DFT results

compound & case & functional & remark & average oxygen Born charge along a [e] & average Z*$_{bb}$(O) [e] & ⟨Z*$_{cc}$⟩ of O [e] \\
\hline
8-formula-unit BaTiO$_{3}$ perovskite supercell with 4 Sr substituted for Ba and 4 Hf for Ti & SG P1, 1 SQS cell, unstressed, pc axes a ≤ b ≤ c & PBEsol on r2SCAN+rVV10 geometries & not checked against measurements & -2.92 & -2.89 & -2.90 \\
TiO$_{2}$/ZrO$_{2}$ superlattice (anatase structure, (001) orientation) & 5/1 stacking of cation planes, stress-free, space group C2, ideal anatase axes with a ≤ b & PBEsol on r2SCAN+rVV10 geometries & not checked against measurements & -3.17 & -3.17 & -2.77 \\
cell of 16 MgO formula units in the NaCl structure with 2 Cd substituting for Mg & one quasi-random cell, stress-free, space group Fmmm, pseudocubic axes a ≤ b ≤ c & PBEsol on r2SCAN+rVV10 geometries & not checked against measurements & -2.03 & -2.03 & -2.03 \\